[DFT-LDA] C5FeSe5 [C2/c, No. 15]: reciprocal of the direction-averaged inverse hole effective mass = 1.174 m₀
[hybrid DFT (HSE06)] AgAlIn4Se8 [P-42m, No. 111] (remark: doubtful): reciprocal of the direction-averaged inverse hole effective mass = 0.989 m₀